Simulation summary

Task: estimate the HSE12s result for the Rh₃Ta₂(010) surface (Fdd2, No. 43) (d_slab = 9.8 Å).
Answer: work function 4.5 eV

Q: What does PBEsol give for the Co₂Ge(001) surface (P4/nmm, No. 129) (d_slab = 5.8 Å)?
A: The work function is 4.6 eV.

Task: estimate the LDA result for the CoCuSn₂(101̄0) surface (P3̄m1, No. 164) (d_slab = 10.3 Å).
Answer: work function 4.4 eV

Task: estimate the r²SCAN+rVV10 result for the Al₅AuRu₄(101) surface (P4/mmm, No. 123) (d_slab = 8.9 Å).
Answer: work function 3.9 eV

Task: estimate the PBEsol result for the Mo₃Ti₂(112̄0) surface (R3̄m, No. 166) (d_slab = 6.6 Å).
Answer: work function 4.7 eV

Task: estimate the r2SCAN result for the (100) surface of TaPtNiCu (I-4m2) (7.5 Å film).
Answer: work function 4.9 eV

Q: What does LDA give for a (10-10) film of MgPd3Cu2 (about 7 Å thick ({211} on the underlying cubic axes), with Au for the outermost Cu)?
A: The work function is 5.3 eV.

Q: What does vdW-DF give for the (010) surface of La6Te3SeS2 (C2/m) (19.3 Å film)?
A: The work function is 2.4 eV.

Task: estimate the HSE06 result for the CrMoN₄V₂(112̄0) surface (P3m1, No. 156) (d_slab = 4.1 Å).
Answer: work function 4.1 eV

Q: What does rVV10 give for the Se₅SrY₄(110) surface (C2/m, No. 12) (d_slab = 7.7 Å)?
A: The work function is 3.6 eV.

Task: estimate the LDA result for the Ga₄ScTi₂(101) surface (I4/mmm, No. 139) (d_slab = 4.2 Å).
Answer: work function 4.5 eV

Q: What does PBEsol give for the Ag₃Ba₂S₂Se₂(100) surface (I4/mmm, No. 139) (d_slab = 9.5 Å)?
A: The work function is 4.9 eV.

Task: estimate the WC result for the Cu₂SeSiTe₂(010) surface (Cmc2₁, No. 36) (d_slab = 7.0 Å).
Answer: work function 4.7 eV

Q: What does r2SCAN give for the (110) surface of YAuAgAl (F-43m) (9.5 Å film)?
A: The work function is 3.7 eV.

Task: estimate the LDA result for Mn-site Cu in a sheet of Ca₂I₆Mn (1 out of 4).
Answer: work function 6.2 eV

Q: What does r2SCAN give for the (10-10) surface of Fe2Co (P-3m1) (13.7 Å film)?
A: The work function is 4.3 eV.

Task: estimate the r2SCAN result for the AuBa₂Cu(010) surface (Amm2, No. 38) (d_slab = 9.1 Å).
Answer: work function 2.7 eV

Q: What does PBEsol give for a thin film exposing the (100) face of AlCa₂F₈ (approximately 13 Å thick, indexed in the ordered unit cell, with Mg on the outermost Ca sites)?
A: The work function is 8.5 eV.

Task: estimate the r²SCAN+rVV10 result for Br-site Te (next to 3 Mn) in a sheet of Br₆Mn₂Pb (1 out of 18).
Answer: work function 5.8 eV

Q: What does PBEsol+D3(BJ) give for the AgBiSr₂(110) surface (Fm3̄m, No. 225) (d_slab = 14.0 Å)?
A: The work function is 2.5 eV.

Task: estimate the HSE06 result for the CuTaZn₂(110) surface (P4/mmm, No. 123) (d_slab = 7.9 Å).
Answer: work function 4.3 eV

Task: estimate the HSE06 result for the (001) surface of FeZn2 (Cmcm) (6.3 Å film).
Answer: work function 4.5 eV

Q: What does HSE06 give for a thin film exposing the (110) face of Ag₃Cu (slab thickness ca. 8 Å, Miller indices {100} in the underlying cubic lattice, Zn substitution at the outermost Ag positions) (remark: doubtful)?
A: The work function is 4.1 eV.

Q: What does HISS give for the Ag₄Ca₅Pd(101) surface (P4/mmm, No. 123) (d_slab = 10.6 Å)?
A: The work function is 3.2 eV.

Q: What does rev-vdW-DF2 give for a two-dimensional (2D) nanosheet of HfS₆TaZr (Cm, No. 8) (2 layers thick) (remark: doubtful)?
A: The work function is 5.5 eV.

Q: What does PBEsol give for the CoCr₃(001) surface (Cmcm, No. 63) (d_slab = 4.0 Å) (remark: doubtful)?
A: The work function is 4.8 eV.

Q: What does PBEsol give for a two-dimensional (2D) nanosheet of GaNi₅Se₂?
A: The work function is 4.7 eV.

Task: estimate the rVV10 result for the rock salt AsU(001) surface (d_slab = 14.2 Å).
Answer: work function 3.8 eV

Task: estimate the r²SCAN+SOC result for the Ge₂Hf₃SiTi₃(101̄0) surface (P6̄2m, No. 189) (d_slab = 12.1 Å).
Answer: work function 3.8 eV

Task: estimate the HISS result for the AuIn₂NiPd(112̄0) surface (P3m1, No. 156) (d_slab = 4.3 Å) (remark: doubtful).
Answer: work function 4.4 eV

Q: What does vdW-DF give for the Cu₄Pt₅W(110) surface (P4/mmm, No. 123) (d_slab = 7.8 Å)?
A: The work function is 5.0 eV.

Task: estimate the r2SCAN result for the CaPd₂Sn(100) surface (Pna2₁, No. 33) (d_slab = 7.5 Å).
Answer: work function 3.4 eV